HSE06 gives Al on Si's site next to interstitial Na in alpha-quartz SiO2 (P3221) (in its lowest form at each charge) (remark: the supercell may bias an open shell's anisotropy; not checked against measurements) a hydrostatic strain-induced shift in formation energy for charge state q = +1 at ΔV/V = -1.5%, with E_F at the valence band maximum of 76 meV, a hydrostatic strain-induced shift in formation energy for charge state q = +1 at ΔV/V = +1.5%, with E_F at the valence band maximum of -69 meV, a ΔE_form (-2% biaxial strain, (001) plane, q = +1, E_F at VBM) of 239 meV, a ΔE_form (+2% biaxial strain, (001) plane, q = +1, E_F at VBM) of -217 meV, a formation energy at -1% strain under [100] uniaxial stress relative to the unstrained crystal, charge state +1, energetically most favourable orientation, Fermi level at the valence band maximum of 4 meV and a formation energy at +1% strain under [100] uniaxial stress relative to the unstrained crystal, charge state +1, energetically most favourable orientation, Fermi level at the valence band maximum of -75 meV. HSE06 gives Y on Zr's site next to Y on Zr's site in monoclinic ZrO2 (P21/c) (in its lowest form at each charge) (remark: not checked against measurements) a hydrostatic strain-induced shift in formation energy for charge state q = 0 at ΔV/V = -1.5% of 232 meV, a hydrostatic strain-induced shift in formation energy for charge state q = 0 at ΔV/V = +1.5% of -222 meV, a change in defect formation energy at -2% biaxial strain in the (001) plane for charge state 0 of 518 meV, a change in defect formation energy at +2% biaxial strain in the (001) plane for charge state 0 of -539 meV, a strain-induced shift in formation energy for charge state q = 0, uniaxial stress along [100], ε = -1% of 114 meV and a strain-induced shift in formation energy for charge state q = 0, uniaxial stress along [100], ε = +1% of -121 meV. HSE06 predicts that Sn incorporated on the Cd sublattice (SnCd) in cubic CdTe (in its lowest form at each charge) (remark: not checked against measurements) has a hydrostatic strain-induced shift in formation energy for charge state q = +1 at ΔV/V = -1.5%, with E_F at the valence band maximum of 63 meV, a hydrostatic strain-induced shift in formation energy for charge state q = +1 at ΔV/V = +1.5%, with E_F at the valence band maximum of -60 meV, a ΔE_form (-2% biaxial strain, (001) plane, q = +1, E_F at VBM) of 109 meV, a ΔE_form (+2% biaxial strain, (001) plane, q = +1, E_F at VBM) of 31 meV, a formation energy relative to the unstrained crystal at -1% strain under [110] uniaxial stress, charge +1, Fermi energy at the valence band edge of 52 meV and a formation energy relative to the unstrained crystal at +1% strain under [110] uniaxial stress, charge +1, Fermi energy at the valence band edge of 8 meV. HSE06 gives Al on Hf's site next to La on Hf's site in HfO2 (Pca21) (in its lowest form at each charge) (remark: not checked against measurements) a hydrostatic strain-induced shift in formation energy for charge state q = -2 at ΔV/V = -1.5%, with E_F at the valence band maximum of 207 meV, a hydrostatic strain-induced shift in formation energy for charge state q = -2 at ΔV/V = +1.5%, with E_F at the valence band maximum of -211 meV, a ΔE_form (-2% biaxial strain, (001) plane, q = -2, E_F at VBM) of 225 meV, a ΔE_form (+2% biaxial strain, (001) plane, q = -2, E_F at VBM) of -375 meV, a formation energy relative to the unstrained crystal at -1% strain under [100] uniaxial stress, charge -2, Fermi energy at the valence band edge of 4 meV and a formation energy relative to the unstrained crystal at +1% strain under [100] uniaxial stress, charge -2, Fermi energy at the valence band edge of -15 meV. HSE06 gives the Ca–Ge complex (CaAl–GeAl) in w-AlN (in its lowest form at each charge) (remark: not checked against measurements) a hydrostatic strain-induced shift in formation energy for charge state q = +1 at ΔV/V = -1.5%, with E_F at the valence band maximum of 251 meV, a hydrostatic strain-induced shift in formation energy for charge state q = +1 at ΔV/V = +1.5%, with E_F at the valence band maximum of -245 meV, a ΔE_form (-2% biaxial strain, (001) plane, q = +1, E_F at VBM) of 353 meV, a ΔE_form (+2% biaxial strain, (001) plane, q = +1, E_F at VBM) of -371 meV, a formation energy at -1% strain under [100] uniaxial stress relative to the unstrained crystal, charge state +1, energetically most favourable orientation, Fermi level at the valence band maximum of 51 meV and a formation energy at +1% strain under [100] uniaxial stress relative to the unstrained crystal, charge state +1, energetically most favourable orientation, Fermi level at the valence band maximum of -77 meV. HSE06 gives Si on As's site next to interstitial H in cubic BAs (F-43m) (in its lowest form at each charge) (remark: not checked against measurements) a hydrostatic strain-induced shift in formation energy for charge state q = 0 at ΔV/V = -1.5% of 59 meV, a hydrostatic strain-induced shift in formation energy for charge state q = 0 at ΔV/V = +1.5% of -61 meV, a formation energy relative to the unstrained crystal at -2% biaxial strain in the (001) plane, most stable orientation, defect charge 0 of 90 meV, a change in defect formation energy at -1% strain under uniaxial stress along [110] for charge state 0, most favorable orientation of 7 meV and a change in defect formation energy at +1% strain under uniaxial stress along [110] for charge state 0, most favorable orientation of -61 meV. HSE06 gives Cr on Al's site in zinc-blende AlAs (F-43m) (in its lowest form at each charge) (remark: not checked against measurements) a hydrostatic strain-induced shift in formation energy for charge state q = +1 at ΔV/V = -1.5%, with E_F at the valence band maximum of 4 meV, a hydrostatic strain-induced shift in formation energy for charge state q = +1 at ΔV/V = +1.5%, with E_F at the valence band maximum of -4 meV, a change in defect formation energy at -2% biaxial strain in the (001) plane, most favorable orientation, charge state +1, Fermi level at the VBM of 63 meV, a change in defect formation energy at +2% biaxial strain in the (001) plane, most favorable orientation, charge state +1, Fermi level at the VBM of 109 meV, a formation energy at -1% strain under [110] uniaxial stress relative to the unstrained crystal, charge state +1, energetically most favourable orientation, Fermi level at the valence band maximum of 61 meV and a formation energy at +1% strain under [110] uniaxial stress relative to the unstrained crystal, charge state +1, energetically most favourable orientation, Fermi level at the valence band maximum of 28 meV. HSE06 gives the Hf–O complex (Hf(Si)–O(i)) in beta-Si3N4 (P6_3/m, #176) (in its lowest form at each charge) (remark: not checked against measurements) a hydrostatic strain-induced shift in formation energy for charge state q = -2 at ΔV/V = -1.5%, with E_F at the valence band maximum of 349 meV, a hydrostatic strain-induced shift in formation energy for charge state q = -2 at ΔV/V = +1.5%, with E_F at the valence band maximum of -360 meV, a ΔE_form (+2% biaxial strain, (001) plane, q = -2, E_F at VBM) of -782 meV, a formation energy at -1% strain under [100] uniaxial stress relative to the unstrained crystal, charge state -2, energetically most favourable orientation, Fermi level at the valence band maximum of -27 meV and a formation energy at +1% strain under [100] uniaxial stress relative to the unstrained crystal, charge state -2, energetically most favourable orientation, Fermi level at the valence band maximum of -224 meV. HSE06 gives In on Zn's site in zinc-blende ZnSe (F-43m) (in its lowest form at each charge) (remark: not checked against measurements) a hydrostatic strain-induced shift in formation energy for charge state q = +1 at ΔV/V = -1.5%, with E_F at the valence band maximum of 84 meV, a hydrostatic strain-induced shift in formation energy for charge state q = +1 at ΔV/V = +1.5%, with E_F at the valence band maximum of -80 meV, a ΔE_form (-2% biaxial strain, (001) plane, q = +1, E_F at VBM) of 153 meV, a ΔE_form (+2% biaxial strain, (001) plane, q = +1, E_F at VBM) of 6 meV, a formation energy relative to the unstrained crystal at -1% strain under [110] uniaxial stress, charge +1, Fermi energy at the valence band edge of 68 meV and a formation energy relative to the unstrained crystal at +1% strain under [110] uniaxial stress, charge +1, Fermi energy at the valence band edge of 2 meV. HSE06 gives the N–Si complex (NO–SiAl) in corundum (Al2O3) (in its lowest form at each charge) (remark: not checked against measurements) a hydrostatic strain-induced shift in formation energy for charge state q = -2 at ΔV/V = -1.5%, with E_F at the valence band maximum of 296 meV, a hydrostatic strain-induced shift in formation energy for charge state q = -2 at ΔV/V = +1.5%, with E_F at the valence band maximum of -298 meV, a ΔE_form (-2% biaxial strain, (001) plane, q = -2, E_F at VBM) of 582 meV, a ΔE_form (+2% biaxial strain, (001) plane, q = -2, E_F at VBM) of -1057 meV, a formation energy at -1% strain under [100] uniaxial stress relative to the unstrained crystal, charge state -2, energetically most favourable orientation, Fermi level at the valence band maximum of 88 meV and a formation energy at +1% strain under [100] uniaxial stress relative to the unstrained crystal, charge state -2, energetically most favourable orientation, Fermi level at the valence band maximum of -194 meV. HSE06 predicts that the Ca–F complex (CaGa–FN) in wurtzite GaN (P6_3mc, #186) (in its lowest form at each charge) (remark: not checked against measurements) has a hydrostatic strain-induced shift in formation energy for charge state q = +1 at ΔV/V = -1.5%, with E_F at the valence band maximum of 257 meV, a hydrostatic strain-induced shift in formation energy for charge state q = +1 at ΔV/V = +1.5%, with E_F at the valence band maximum of -256 meV, a ΔE_form (-2% biaxial strain, (001) plane, q = +1, E_F at VBM) of 644 meV, a ΔE_form (+2% biaxial strain, (001) plane, q = +1, E_F at VBM) of -548 meV, a formation energy at -1% strain under [100] uniaxial stress relative to the unstrained crystal, charge state +1, energetically most favourable orientation, Fermi level at the valence band maximum of 139 meV and a formation energy at +1% strain under [100] uniaxial stress relative to the unstrained crystal, charge state +1, energetically most favourable orientation, Fermi level at the valence band maximum of -84 meV. HSE06 gives Cl on C's site next to Mg on Si's site in 4H-SiC (P63mc) (in its lowest form at each charge) (remark: not checked against measurements) a hydrostatic strain-induced shift in formation energy for charge state q = 0 at ΔV/V = -1.5% of 367 meV, a hydrostatic strain-induced shift in formation energy for charge state q = 0 at ΔV/V = +1.5% of -363 meV, a change in defect formation energy at -2% biaxial strain in the (001) plane for charge state 0 of 848 meV, a change in defect formation energy at +2% biaxial strain in the (001) plane for charge state 0 of -898 meV, a change in defect formation energy at -1% strain under uniaxial stress along [100] for charge state 0, most favorable orientation of 140 meV and a change in defect formation energy at +1% strain under uniaxial stress along [100] for charge state 0, most favorable orientation of -228 meV. HSE06 gives vanadium incorporated on the Zn sublattice in wurtzite ZnO (in its lowest form at each charge) (remark: not checked against measurements) a hydrostatic strain-induced shift in formation energy for charge state q = +2 at ΔV/V = -1.5%, with E_F at the valence band maximum of 86 meV, a hydrostatic strain-induced shift in formation energy for charge state q = +2 at ΔV/V = +1.5%, with E_F at the valence band maximum of -87 meV, a ΔE_form (-2% biaxial strain, (001) plane, q = +2, E_F at VBM) of 188 meV, a ΔE_form (+2% biaxial strain, (001) plane, q = +2, E_F at VBM) of -218 meV, a formation energy at -1% strain under [100] uniaxial stress relative to the unstrained crystal, charge state +2, energetically most favourable orientation, Fermi level at the valence band maximum of 57 meV and a formation energy at +1% strain under [100] uniaxial stress relative to the unstrained crystal, charge state +2, energetically most favourable orientation, Fermi level at the valence band maximum of 0 meV. HSE06 predicts that the As–Te complex (AsSi–TeSi) in diamond cubic Si (Fd-3m, #227) (in its lowest form at each charge) (remark: the pair may not be bound) has a hydrostatic strain-induced shift in formation energy for charge state q = +2 at ΔV/V = -1.5%, with E_F at the valence band maximum of 161 meV, a hydrostatic strain-induced shift in formation energy for charge state q = +2 at ΔV/V = +1.5%, with E_F at the valence band maximum of -158 meV and a formation energy at +1% strain under [110] uniaxial stress relative to the unstrained crystal, charge state +2, energetically most favourable orientation, Fermi level at the valence band maximum of -17 meV. HSE06 gives the Cl–N complex (ClO–NO) in Cu2O (Pn-3m, #224) (in its lowest form at each charge) (remark: not checked against measurements) a hydrostatic strain-induced shift in formation energy for charge state q = 0 at ΔV/V = -1.5% of 156 meV, a hydrostatic strain-induced shift in formation energy for charge state q = 0 at ΔV/V = +1.5% of -172 meV, a formation energy relative to the unstrained crystal at -2% biaxial strain in the (001) plane, most stable orientation, defect charge 0 of 44 meV, a formation energy relative to the unstrained crystal at +2% biaxial strain in the (001) plane, most stable orientation, defect charge 0 of -124 meV, a change in defect formation energy at -1% strain under uniaxial stress along [110] for charge state 0, most favorable orientation of 1 meV and a change in defect formation energy at +1% strain under uniaxial stress along [110] for charge state 0, most favorable orientation of -29 meV. HSE06 gives the Ca–Ge complex (CaGa–GeGa) in monoclinic Ga2O3 (in its lowest form at each charge) (remark: not checked against measurements) a hydrostatic strain-induced shift in formation energy for charge state q = 0 at ΔV/V = -1.5% of 193 meV, a hydrostatic strain-induced shift in formation energy for charge state q = 0 at ΔV/V = +1.5% of -193 meV, a change in defect formation energy at -2% biaxial strain in the (001) plane for charge state 0 of 405 meV, a change in defect formation energy at +2% biaxial strain in the (001) plane for charge state 0 of -436 meV, a strain-induced shift in formation energy for charge state q = 0, uniaxial stress along [100], ε = -1% of 49 meV and a strain-induced shift in formation energy for charge state q = 0, uniaxial stress along [100], ε = +1% of -50 meV. HSE06 gives the Hf–vacancy complex (HfLa–VLa) in hexagonal La2O3 (in its lowest form at each charge) (remark: not checked against measurements) a hydrostatic strain-induced shift in formation energy for charge state q = -2 at ΔV/V = -1.5%, with E_F at the valence band maximum of 57 meV, a hydrostatic strain-induced shift in formation energy for charge state q = -2 at ΔV/V = +1.5%, with E_F at the valence band maximum of -93 meV, a ΔE_form (-2% biaxial strain, (001) plane, q = -2, E_F at VBM) of -179 meV, a ΔE_form (+2% biaxial strain, (001) plane, q = -2, E_F at VBM) of -290 meV, a formation energy at -1% strain under [100] uniaxial stress relative to the unstrained crystal, charge state -2, energetically most favourable orientation, Fermi level at the valence band maximum of -102 meV and a formation energy at +1% strain under [100] uniaxial stress relative to the unstrained crystal, charge state -2, energetically most favourable orientation, Fermi level at the valence band maximum of -65 meV. HSE06 predicts that the Li–Li complex (LiMg–LiMg) in B1 MgO (in its lowest form at each charge) (remark: the supercell may bias an open shell's anisotropy; not checked against measurements) has a hydrostatic strain-induced shift in formation energy for charge state q = -1 at ΔV/V = -1.5%, with E_F at the valence band maximum of 8 meV, a hydrostatic strain-induced shift in formation energy for charge state q = -1 at ΔV/V = +1.5%, with E_F at the valence band maximum of -16 meV, a change in defect formation energy at -2% biaxial strain in the (001) plane, most favorable orientation, charge state -1, Fermi level at the VBM of -72 meV, a change in defect formation energy at +2% biaxial strain in the (001) plane, most favorable orientation, charge state -1, Fermi level at the VBM of -96 meV, a formation energy at -1% strain under [110] uniaxial stress relative to the unstrained crystal, charge state -1, energetically most favourable orientation, Fermi level at the valence band maximum of -65 meV and a formation energy at +1% strain under [110] uniaxial stress relative to the unstrained crystal, charge state -1, energetically most favourable orientation, Fermi level at the valence band maximum of -85 meV. HSE06 predicts that the N–Ti complex (NO–TiIn) in bixbyite In2O3 (Ia-3, #206) (in its lowest form at each charge) (remark: not checked against measurements) has a hydrostatic strain-induced shift in formation energy for charge state q = 0 at ΔV/V = -1.5% of -107 meV, a hydrostatic strain-induced shift in formation energy for charge state q = 0 at ΔV/V = +1.5% of 103 meV, a formation energy relative to the unstrained crystal at -2% biaxial strain in the (001) plane, most stable orientation, defect charge 0 of -157 meV, a formation energy relative to the unstrained crystal at +2% biaxial strain in the (001) plane, most stable orientation, defect charge 0 of 120 meV, a change in defect formation energy at -1% strain under uniaxial stress along [110] for charge state 0, most favorable orientation of -30 meV and a change in defect formation energy at +1% strain under uniaxial stress along [110] for charge state 0, most favorable orientation of 15 meV. HSE06 gives the Li–Li complex (LiBe–LiBe) in wurtzite BeO (P6_3mc, #186) (in its lowest form at each charge) (remark: not checked against measurements) a hydrostatic strain-induced shift in formation energy for charge state q = -1 at ΔV/V = -1.5%, with E_F at the valence band maximum of 214 meV, a hydrostatic strain-induced shift in formation energy for charge state q = -1 at ΔV/V = +1.5%, with E_F at the valence band maximum of -215 meV, a ΔE_form (-2% biaxial strain, (001) plane, q = -1, E_F at VBM) of 554 meV, a ΔE_form (+2% biaxial strain, (001) plane, q = -1, E_F at VBM) of -712 meV, a formation energy at -1% strain under [100] uniaxial stress relative to the unstrained crystal, charge state -1, energetically most favourable orientation, Fermi level at the valence band maximum of 109 meV and a formation energy at +1% strain under [100] uniaxial stress relative to the unstrained crystal, charge state -1, energetically most favourable orientation, Fermi level at the valence band maximum of -139 meV. HSE06 gives the Sn–vacancy complex (SnGa–VAs) in ZB GaAs (in its lowest form at each charge) a hydrostatic strain-induced shift in formation energy for charge state q = 0 at ΔV/V = -1.5% of -62 meV, a hydrostatic strain-induced shift in formation energy for charge state q = 0 at ΔV/V = +1.5% of 42 meV, a formation energy relative to the unstrained crystal at +2% biaxial strain in the (001) plane, most stable orientation, defect charge 0 of -67 meV, a change in defect formation energy at -1% strain under uniaxial stress along [110] for charge state 0, most favorable orientation of -133 meV and a change in defect formation energy at +1% strain under uniaxial stress along [110] for charge state 0, most favorable orientation of -28 meV. HSE06 predicts that the La–Si complex (LaHf–SiHf) in zircon-type HfSiO4 (in its lowest form at each charge) (remark: the pair may not be bound; not checked against measurements) has a hydrostatic strain-induced shift in formation energy for charge state q = -3 at ΔV/V = -1.5%, with E_F at the valence band maximum of 632 meV, a hydrostatic strain-induced shift in formation energy for charge state q = -3 at ΔV/V = +1.5%, with E_F at the valence band maximum of -645 meV, a ΔE_form (-2% biaxial strain, (001) plane, q = -3, E_F at VBM) of 1085 meV, a ΔE_form (+2% biaxial strain, (001) plane, q = -3, E_F at VBM) of -1123 meV, a formation energy at -1% strain under [100] uniaxial stress relative to the unstrained crystal, charge state -3, energetically most favourable orientation, Fermi level at the valence band maximum of 254 meV and a formation energy at +1% strain under [100] uniaxial stress relative to the unstrained crystal, charge state -3, energetically most favourable orientation, Fermi level at the valence band maximum of -270 meV. HSE06 predicts that the Sb–Zn complex (SbSn–ZnSn) in rutile SnO2 (P4_2/mnm, #136) (in its lowest form at each charge) (remark: not checked against measurements) has a hydrostatic strain-induced shift in formation energy for charge state q = -1 at ΔV/V = -1.5%, with E_F at the valence band maximum of -29 meV, a hydrostatic strain-induced shift in formation energy for charge state q = -1 at ΔV/V = +1.5%, with E_F at the valence band maximum of 20 meV, a ΔE_form (-2% biaxial strain, (001) plane, q = -1, E_F at VBM) of -30 meV, a ΔE_form (+2% biaxial strain, (001) plane, q = -1, E_F at VBM) of -18 meV, a formation energy at -1% strain under [100] uniaxial stress relative to the unstrained crystal, charge state -1, energetically most favourable orientation, Fermi level at the valence band maximum of 1 meV and a formation energy at +1% strain under [100] uniaxial stress relative to the unstrained crystal, charge state -1, energetically most favourable orientation, Fermi level at the valence band maximum of 3 meV. HSE06 gives Cl on S's site next to a vacancy of S in zinc-blende ZnS (F-43m) (in its lowest form at each charge) (remark: the pair may not be bound; not checked against measurements) a hydrostatic strain-induced shift in formation energy for charge state q = +3 at ΔV/V = -1.5%, with E_F at the valence band maximum of 240 meV, a hydrostatic strain-induced shift in formation energy for charge state q = +3 at ΔV/V = +1.5%, with E_F at the valence band maximum of -243 meV, a change in defect formation energy at -2% biaxial strain in the (001) plane, most favorable orientation, charge state +3, Fermi level at the VBM of 399 meV, a change in defect formation energy at +2% biaxial strain in the (001) plane, most favorable orientation, charge state +3, Fermi level at the VBM of -10 meV, a formation energy at -1% strain under [110] uniaxial stress relative to the unstrained crystal, charge state +3, energetically most favourable orientation, Fermi level at the valence band maximum of 186 meV and a formation energy at +1% strain under [110] uniaxial stress relative to the unstrained crystal, charge state +3, energetically most favourable orientation, Fermi level at the valence band maximum of 1 meV. HSE06 predicts that Si on Y's site next to Zr on Y's site in cubic Y2O3 (Ia-3) (in its lowest form at each charge) (remark: the pair may not be bound; not checked against measurements) has a hydrostatic strain-induced shift in formation energy for charge state q = +2 at ΔV/V = -1.5%, with E_F at the valence band maximum of -262 meV, a hydrostatic strain-induced shift in formation energy for charge state q = +2 at ΔV/V = +1.5%, with E_F at the valence band maximum of 242 meV, a change in defect formation energy at -2% biaxial strain in the (001) plane, most favorable orientation, charge state +2, Fermi level at the VBM of -378 meV, a change in defect formation energy at +2% biaxial strain in the (001) plane, most favorable orientation, charge state +2, Fermi level at the VBM of 308 meV, a formation energy at -1% strain under [110] uniaxial stress relative to the unstrained crystal, charge state +2, energetically most favourable orientation, Fermi level at the valence band maximum of -90 meV and a formation energy at +1% strain under [110] uniaxial stress relative to the unstrained crystal, charge state +2, energetically most favourable orientation, Fermi level at the valence band maximum of 30 meV. HSE06 gives the C–La complex (CO–LaHf) in HfZrO4 (Pc, #7) (an ordered alloy, in its lowest form at each charge) (remark: not checked against measurements) a hydrostatic strain-induced shift in formation energy for charge state q = -1 at ΔV/V = -1.5%, with E_F at the valence band maximum of 346 meV, a hydrostatic strain-induced shift in formation energy for charge state q = -1 at ΔV/V = +1.5%, with E_F at the valence band maximum of -328 meV, a ΔE_form (-2% biaxial strain, (001) plane, q = -1, E_F at VBM) of 397 meV, a ΔE_form (+2% biaxial strain, (001) plane, q = -1, E_F at VBM) of -362 meV, a formation energy relative to the unstrained crystal at -1% strain under [100] uniaxial stress, charge -1, Fermi energy at the valence band edge of 88 meV and a formation energy relative to the unstrained crystal at +1% strain under [100] uniaxial stress, charge -1, Fermi energy at the valence band edge of -82 meV. HSE06 gives Sc incorporated on the In sublattice (ScIn) in zinc-blende InP (F-43m, #216) (in its lowest form at each charge) a hydrostatic strain-induced shift in formation energy for charge state q = 0 at ΔV/V = -1.5% of 8 meV, a hydrostatic strain-induced shift in formation energy for charge state q = 0 at ΔV/V = +1.5% of -8 meV, a change in defect formation energy at -2% biaxial strain in the (001) plane for charge state 0 of -2 meV, a change in defect formation energy at +2% biaxial strain in the (001) plane for charge state 0 of -20 meV, a strain-induced shift in formation energy for charge state q = 0, uniaxial stress along [110], ε = -1% of 1 meV and a strain-induced shift in formation energy for charge state q = 0, uniaxial stress along [110], ε = +1% of -4 meV.